formula, symmetry, functional, largest persistent d-electron local moment in the paramagnet [Bohr magnetons], highest instantaneous on-site magnetic moment of the d electrons [Bohr magnetons], quasiparticle mass renormalization
orthorhombic perovskite CaVO3, -, PBEsol+DMFT, 0.424, 1.572, 1.671
Ni4PtAl3, "P4/mmm, No. 123", PBEsol+DMFT, 0.047, 0.963, 1.255